First-principles data

- CuMoO4 [Cmcm, orthorhombic], (110) face, 9.6 Å thick: HSE06 (remark: doubtful) E_vac − E_CBM 4.04 eV
- AuPS2 [Pm], sheet, 3 layers: r2SCAN (remark: doubtful) E_vac − E_CBM 4.03 eV
- BaTeSe2 [C2/c, monoclinic], (001) face, 10.8 Å thick: r2SCAN E_vac − E_CBM 3.89 eV
- Sb2Te3 [P-3m1], sheet, 1 layer: r2SCAN+D3(BJ) E_vac − E_CBM 4.14 eV
- Cs2OsCl6 [Fm-3m], (110) surface, 10.8 Å film: HSE06 (remark: doubtful: this k-mesh is coarse for a metal) E_vac − E_CBM 5.05 eV
- CsPO2H2 [Pnma, orthorhombic], (010) face, 9.9 Å thick: r2SCAN E_vac − E_CBM 0.34 eV
- NaO2Cl [C2/c, monoclinic], (100) face, 14.5 Å thick: LDA E_vac − E_CBM 2.70 eV
- NiBi2 [Pa-3, cubic], (110) face, 4.6 Å thick: HSE06 (remark: doubtful) E_vac − E_CBM 4.07 eV